r²SCAN predicts that Mg4IrPdGe2 (space group P-6m2) has a density of states within about 0.2 eV of the Fermi level of 0.161 states/eV per atom.

TM gives ScTaAg (space group P4/nmm) a density of states within about 0.2 eV of the Fermi level of 0.811 states/eV per atom.

LAK gives InAl2Sn (space group Fm-3m) (on the lattice of InGa2Sn) (remark: doubtful) a density of states within about 0.2 eV of the Fermi level of 0.441 states/eV per atom and a mean Fermi velocity of 12.51 10⁵ m/s.

optB86b-vdW gives full-Heusler MnPd2Ge a density of states within about 0.2 eV of the Fermi level of 0.527 states/eV per atom, a mean Fermi velocity of 5.399 10⁵ m/s, a spin polarisation near the Fermi level of -9.34 % and a largest spin moment on one atom of 3.775 μB.

OFR2 predicts that CrB-type yttrium monosilicide (uniaxial strain ε = -0.8% along [100]) has a density of states within about 0.2 eV of the Fermi level of 0.514 states/eV per atom, a mean Fermi velocity of 4.451 10⁵ m/s, an energy relative to the unstrained cell of 0.750 meV/atom and a uniaxial stress, positive in tension of -1.180 GPa.

WC predicts that TiMoGe (space group Pmm2) has a density of states within about 0.2 eV of the Fermi level of 0.555 states/eV per atom.

HSE gives Mg3CuAg2 (space group P4/mmm) (constrained to the Mg3AuAg2 lattice) a density of states within about 0.2 eV of the Fermi level of 0.280 states/eV per atom.

vdW-DF predicts that VMo4 (space group R-3m) has a density of states within about 0.2 eV of the Fermi level of 0.547 states/eV per atom.

r²SCAN predicts that AgCu2SbTe4 (space group I-42m) (biaxial ε∥ = -1.5%, (110) plane) has a density of states within about 0.2 eV of the Fermi level of 0.154 states/eV per atom, an energy relative to the unstrained cell of 3.565 meV/atom and a mean in-plane stress, positive in tension of -1.299 GPa.

r²SCAN gives PtNiAl2 (space group I-4m2) a density of states within about 0.2 eV of the Fermi level of 0.230 states/eV per atom, a mean Fermi velocity of 8.015 10⁵ m/s, a Drude plasma energy (mean over directions) of 5.644 eV, a Drude plasma energy (in the basal plane) of 6.235 eV, a Drude plasma energy (along c) of 4.220 eV and a resistivity times mean free path, ρλ (mean over directions) of 13.52 10⁻¹⁶ Ω m².

HSE gives AlW2Mo5 (space group I4/mmm) a density of states within about 0.2 eV of the Fermi level of 0.501 states/eV per atom, a shear modulus (Hill average) of 117.1 GPa, a Young's modulus (Hill average) of 306.3 GPa, an elastic constant C11 of 435.2 GPa, an elastic constant C12 of 183.0 GPa and an elastic constant C13 of 194.7 GPa.

r²SCAN gives InGa2AsSb2 (space group P3m1) (biaxial ε∥ = -1.5%, (10-10) plane) a density of states within about 0.2 eV of the Fermi level of 0.046 states/eV per atom, an energy relative to the unstrained cell of 4.291 meV/atom and a mean in-plane stress, positive in tension of -1.624 GPa.

GGA-PBEsol gives Zr2PdPt3Al2 (space group P3m1) (constrained to the Zr2PdNi3Al2 lattice) a density of states within about 0.2 eV of the Fermi level of 0.525 states/eV per atom.

optB86b-vdW gives CaSrGaSi (space group Amm2) a density of states within about 0.2 eV of the Fermi level of 0.370 states/eV per atom.

BLYP gives Nb2GaP (space group R-3m) a density of states within about 0.2 eV of the Fermi level of 0.655 states/eV per atom and a mean Fermi velocity of 3.796 10⁵ m/s.

GGA-PBEsol gives La2PtAl (space group Amm2) a density of states within about 0.2 eV of the Fermi level of 1.166 states/eV per atom, a mean Fermi velocity of 2.416 10⁵ m/s, a shear modulus (Hill average) of 7.26 GPa, a Young's modulus (Hill average) of 20.99 GPa, a Drude plasma energy (mean over directions) of 3.083 eV and a resistivity times mean free path, ρλ (mean over directions) of 15.56 10⁻¹⁶ Ω m².

mBEEF gives D03 Cu3Al (uniaxial strain ε = -1% along [001]) a density of states within about 0.2 eV of the Fermi level of 0.254 states/eV per atom and a mean Fermi velocity of 12.32 10⁵ m/s.

DFT-LDA predicts that aluminium diboride (AlB2) (space group P6/mmm) (uniaxial strain ε = -1.2% along [11-20]) has a density of states within about 0.2 eV of the Fermi level of 0.122 states/eV per atom, an energy relative to the unstrained cell of 2.280 meV/atom and a uniaxial stress, positive in tension of -7.392 GPa.

r2SCAN+SOC predicts that LaScGa2 (space group P4/mmm) (uniaxial strain ε = -0.5% along [001]) has a density of states within about 0.2 eV of the Fermi level of 0.562 states/eV per atom, a mean Fermi velocity of 4.098 10⁵ m/s, an energy relative to the unstrained cell of 0.185 meV/atom and a uniaxial stress, positive in tension of -0.453 GPa.

SOGGA gives Ba2Rh (space group P-3m1) a density of states within about 0.2 eV of the Fermi level of 0.661 states/eV per atom and a mean Fermi velocity of 4.575 10⁵ m/s.

PBEsol+U predicts that Ba2IrPdO6 (space group Fm-3m) (remark: not the ground state) has a density of states within about 0.2 eV of the Fermi level of 1.292 states/eV per atom.

r2SCAN+SOC gives MgHfZnGa (space group Pmmm) (biaxial ε∥ = +2.25%, (010) plane) a density of states within about 0.2 eV of the Fermi level of 0.309 states/eV per atom, a mean Fermi velocity of 6.518 10⁵ m/s, an energy relative to the unstrained cell of 9.566 meV/atom and a mean in-plane stress, positive in tension of 3.774 GPa.

SCAN gives lonsdaleite-type elemental tin (under biaxial strain of -1.5% in the (0001) plane, other dimensions fixed) a density of states within about 0.2 eV of the Fermi level of 0.055 states/eV per atom.

r²SCAN predicts that Zr2ZnN (space group R-3m) has a density of states within about 0.2 eV of the Fermi level of 0.474 states/eV per atom, a mean Fermi velocity of 3.825 10⁵ m/s, a shear modulus (Hill average) of 73.78 GPa, a Young's modulus (Hill average) of 187.3 GPa, an elastic constant C11 of 276.1 GPa and an elastic constant C12 of 68.68 GPa.

GGA-PBEsol predicts that VO3 (space group P6322) has a density of states within about 0.2 eV of the Fermi level of 0.348 states/eV per atom, a spin polarisation near the Fermi level of -96.79 % and a largest spin moment on one atom of 0.364 μB.

r²SCAN predicts that TiTaMnNi (space group F-43m) (biaxial ε∥ = +1%, (001) plane) has a density of states within about 0.2 eV of the Fermi level of 1.104 states/eV per atom, a mean Fermi velocity of 2.793 10⁵ m/s, an energy relative to the unstrained cell of 2.290 meV/atom and a mean in-plane stress, positive in tension of 2.653 GPa.

r²SCAN gives Nb3Mo5 (space group Im-3m) a density of states within about 0.2 eV of the Fermi level of 0.483 states/eV per atom, a shear modulus (Hill average) of 92.13 GPa, a Young's modulus (Hill average) of 244.8 GPa, an elastic constant C11 of 425.8 GPa, an elastic constant C12 of 144.4 GPa and an elastic constant C44 of 68.94 GPa.

rev-vdW-DF2 predicts that ordered Mo0.5W0.5Ge2 (space group Cmmm) has a density of states within about 0.2 eV of the Fermi level of 0.304 states/eV per atom.

r2SCAN+rVV10 predicts that LaTi2Ga2 (space group I4/mmm) has a density of states within about 0.2 eV of the Fermi level of 0.772 states/eV per atom, a spin polarisation near the Fermi level of 7.92 % and a largest spin moment on one atom of 0.948 μB.

TM predicts that La2AlTe (space group P4/mmm) has a density of states within about 0.2 eV of the Fermi level of 0.784 states/eV per atom and a mean Fermi velocity of 3.205 10⁵ m/s.

SCAN+rVV10 gives VGeW (space group I4mm) a density of states within about 0.2 eV of the Fermi level of 0.899 states/eV per atom and a mean Fermi velocity of 3.755 10⁵ m/s.

HSE predicts that ordered Zr0.5Ti0.5Si (space group Pmn2_1) has a density of states within about 0.2 eV of the Fermi level of 0.189 states/eV per atom.